Calculated properties

Within r2SCAN, the (001) surface plane of ruthenium monosilicide (RuSi) (C2/m) (terminated by Si over Ru) is found to have an outward relaxation of surface Si atoms relative to the slab center of -0.12 Å.
Sb as a dilute alloying solute in Zr3Ge (P4_2/n) was studied in r2SCAN (remark: it replaces Ge), where its ΔH_soln (at solute saturation) equals 0.15 eV and its change in volume on solute incorporation equals 8.5 Å³ per solute atom.
A neutral Mg vacancy in half-Heusler MgNiSb (F-43m) (Mg-rich) was studied in r2SCAN, where its E_f (unrelaxed) equals 2.10 eV and its ΔM_net equals 0.0 μB.
Within r2SCAN with HSE06 band edges, Zn(i) in ordered Mg0.5Zn0.5O (P3m1) (growth conditions giving the lowest defect formation energy) (remark: further charges may be stable) is found to have a defect formation energy ΔH_D,q (q = +2, E_F = E_V) of -1.77 eV and a defect formation energy ΔH_D,q (q = +1, E_F = E_V) of 1.46 eV.